DFT results

Al-Zr compound Al$_3$Zr (Pm$\bar{3}$m), aluminum self-interstitial; PBEsol + transition-state theory with r2SCAN vibrations (remark: the same calculation in r2SCAN missed its lab check on diffusion in compounds; the barrier is too low for transition-state theory); log10 of the defect's own diffusion coefficient in cm²/s at 300 °C -3.0
CH$_2$CHCCH on Ru(10$\bar{1}$5); RPBE//rev-vdW-DF2 (remark: the same calculation in rev-vdW-DF2 missed its lab check); adsorption energy (negative if bound) -2.79 eV; formation energy (against CH4(g) and H2(g)) 4.33 eV
otherwise H-covered Si(111), reaction SnCl4(g) → SnCl3* + Cl* (dissociative adsorption) at two neighbouring top atoms (bare Si and bare Si), 1.15 nm² cell; RPBE//r2SCAN+rVV10 (remark: not checked against measurements); reaction energy (from the separated reactants to the product) -2.37 eV
amorphous SiO$_2$ surface with an OH density of 4.1 nm⁻², reaction O-H* + Hf(MeCp)2Me(OMe) → O-Hf(MeCp)2Me* + MeOH (Hf(MeCp)2Me(OMe) = methoxo(methyl)bis(methylcyclopentadienyl)hafnium) at a full inhibitor layer of bis(dimethylamino)dimethylsilane (bound by SiMe2(NMe2)2 + H* → SiC4H12N* + C2H7N; 2.1 per nm²), supercell area 1.45 nm², p$_{gas}$ = 10 Pa; transition-state theory on HSE06-D3(BJ)//r2SCAN+rVV10 (remark: not checked against measurements; one patch of a glass that a learned potential made; the slab has a lower form; with estimated vibrations); log10 of the net rate per site in s⁻¹, ignoring competing reactions (150 °C) -15.2; log10 of the net rate per site in s⁻¹, ignoring competing reactions (250 °C) -13.4; log10 of the net rate per site in s⁻¹, ignoring competing reactions (350 °C) -12.2
wurtzite CdSe (P6$_3$mc), aluminum interstitial defect; r2SCAN+rVV10 (remark: the guest may have taken a host atom's site; this charge state isn't settled); Bader charge of the Al atom (defect charge +3) 2.25 e; Bader charge of the Al atom (defect charge +1) 2.12 e
dicobalt hexacarbonyl tert-butylacetylene adsorbed on chlorinated monoclinic HfO2(-111), with 2.3 terminal Cl and 6.9 bridging Cl per nm², coverage 0.76 per nm², intact; ωB97M-V//r2SCAN+rVV10 (remark: not checked against measurements); adsorption energy (negative if bound) -0.93 eV
gas-phase electron-impact dissociative ionization ZrCl$_2$Br + e⁻ → Cl⁺ + ZrClBr + 2e⁻; r2SCAN-D4//ωB97X-D3(BJ) (remark: not checked against measurements); thermochemical threshold energy at 0 K 18.31 eV
amorphous InGaZnO$_4$ with a low mass density of 5.53 g cm⁻³, Ga atom (bonded to 4 O; 2.50 Å from the defect) at interstitial H (charge -1; as a hydroxyl; nearest metals In at 2.5 Å, Ga at 2.5 Å, Ga at 2.6 Å, Zn at 2.6 Å and In at 3.1 Å); HSE06 on r2SCAN geometries (remark: such values missed their lab check; a learned potential made the glass; metals trap two of the electrons, and in HSE06 such forms are almost never as stable as charge +1; includes a lasting rearrangement of the glass; the sign means little, as η is near 1); quadrupole coupling C_Q of ⁷¹Ga -24.6 MHz
freestanding (011)-oriented ZrO$_2$ thin film 8 cation layers thick, cut from the ferroelectric orthorhombic Pca2_1 phase, polar direction c, 38 Å² surface cell with 1 H⁺ attached to the negative face and 1 NH$_2$⁻ to the positive face; r2SCAN+rVV10 (remark: not checked against measurements); mean bond length of O bound to 2 cations (at the polarization's negative face) 2.07 Å; mean Bader charge of O bound to 2 cations (at the polarization's negative face) -1.31 e; mean bond length of O bound to 3 cations (at the polarization's negative face) 2.13 Å; mean Bader charge of O bound to 3 cations (at the polarization's negative face) -1.32 e; mean bond length of OH bound to 2 cations (at the polarization's negative face) 2.22 Å; mean Bader charge of OH bound to 2 cations (at the polarization's negative face) -0.72 e
the aqueous conversion of [InCl(OH)(H2O)4]⁺ (octahedral, singlet) to [InCl(OH)(H2O)3]⁺ (trigonal bipyramidal, singlet), balanced by liquid water; ωB97M-V/SMD//B3LYP-D4 with no outer waters (remark: not checked against measurements); standard Gibbs energy change at 25 °C 10.3 kJ/mol
a-Hf$_2$Si$_2$O$_5$N$_2$, reaction Si-O + HF → Si-F + H-O of one molecule with one Si-O bond, at one representative 1.68 Å bond, attacked Si coordinated to 2 O and 2 N, leaving O coordinated to 1 Si and 2 Hf at 92° and 127° to that bond; rev-vdW-DF2 on r2SCAN+rVV10 geometries (remark: the same calculation in r2SCAN+rVV10 missed its lab check on reaction energies; a learned potential made the glass; other bonds change too; the search is unsure in glasses with a metal; the attacked bond doesn't fully break); reaction energy (from the free gas and the empty glass, negative if favourable) -0.20 eV
amorphous In-Ga-Zn-O (In:Ga:Zn = 5:1:6), Zn atom (bonded to 4 O; 2.47 Å from the defect) at interstitial H (charge +1; as a hydroxyl; nearest metals Zn at 2.5 Å, Zn at 2.6 Å, In at 2.7 Å, In at 3.0 Å and Zn at 3.3 Å); LAK on r2SCAN geometries (remark: such values missed their lab check; a learned potential made the glass); quadrupole coupling C_Q of ⁶⁷Zn -30.9 MHz
W(110) + (2×1)-O(3-fold hollow) at θ = 1/2, aniline adsorbed, 1.13 nm² supercell; transition-state theory on r2SCAN+rVV10 (remark: not checked against measurements); Arrhenius activation energy of molecular desorption (250 °C) 1.22 eV; log10 of the prefactor of molecular desorption in s⁻¹ (250 °C) 18.0; log10 of the rate constant of molecular desorption in s⁻¹ (150 °C) 3.4; log10 of the rate constant of molecular desorption in s⁻¹ (250 °C) 6.2; log10 of the rate constant of molecular desorption in s⁻¹ (350 °C) 8.1; log10 of the rate constant of molecular desorption in s⁻¹ (450 °C) 9.4
TiSi$_2$ (titanium silicide) (Cmcm), carbon substituting for silicon, Si site, Wyckoff 4c, nearest neighbor Si, d$_{NN}$ = 2.51 Å; r²SCAN (remark: not checked against measurements); formation energy relative to that of C's most stable site (extreme Ti-rich limit, where a native defect costs no energy) 1.27 eV; formation energy relative to that of C's most stable site (extreme Si-rich limit, where a native defect costs no energy) 2.00 eV; formation energy relative to that of C's most stable site (chemical potentials midway between their two extremes) 1.27 eV
Si-N cleavage reaction in the SiN_x wet etch by aqueous HF (model cluster Si(NHSiH$_3$)$_2$(OH)-NHSiH$_3$), extra explicit waters: 3, etchant: 1 M, mechanism: associative, path: alternative to the lowest found; PBE0-D3(BJ)/SMD//B3LYP-D4 (remark: this method missed its lab check; ωB97M-V's Si-N barriers are far below those from measured etch rates); Gibbs energy barrier at 25 °C (largest rise from the reactants or any minimum reached first) 58.4 kJ/mol
HN(CH$_3$)$_2$ adsorbed on the (10$\bar{1}$2) facet of NbSi$_2$ with Si as the terminating layer; detailed balance with unit sticking on rev-vdW-DF2 (remark: this method missed its lab check on binding energies); log10 of the desorption rate constant in s⁻¹ (200 °C) 5.4; log10 of the desorption rate constant in s⁻¹ (300 °C) 7.3; log10 of the desorption rate constant in s⁻¹ (400 °C) 8.6